crystal, case, theory, remark, result
unsupported 6-cation-layer Hf0.5Zr0.5O2 (001) slab cleaved from the tetragonal P42/nmc phase, "bare 2×1 slab, Hf and Zr on alternating cation planes, indices based on a 3.6 × 3.6 × 5.2 Å unit cell", one-shot HSE06 on r2SCAN+rVV10 orbitals and geometries, not checked against measurements; it may have no barrier to the lower form; only metastable, surface energy (mean of both faces) 1.30 J/m2; energy relative to the bulk monoclinic (P21/c) phase 471.4 meV per cation
freestanding (110)-oriented monoclinic ZrO2 (P21/c) thin film with a thickness of 8 cation layers, "1 HF(ads) per side per cell, cell area 39 Å²", r2SCAN on r2SCAN+rVV10 geometries, not checked against measurements, "surface energy (mean of both faces, relative to the crystal and free HF at 0 K) 0.50 J/m2; energy relative to the bulk monoclinic (P21/c) phase and free HF at 0 K 150.0 meV per cation; energy change from the bare film (per HF taken up, negative if favorable) -2.388 eV"
freestanding polar orthorhombic (Pmn2_1) HfO2 (110) slab with 5 cation layers, "Miller indices referred to a 3.4 × 5.1 × 3.8 Å cell, 4 H2O adsorbed per 47 Å² surface cell on each side", PBEsol on r2SCAN+rVV10 geometries, the same calculation in r2SCAN+rVV10 missed its lab check, "surface energy (mean of both faces, relative to the crystal and free H2O at 0 K) -0.45 J/m2; energy change from the bare film (per H2O taken up, negative if favorable) -1.302 eV"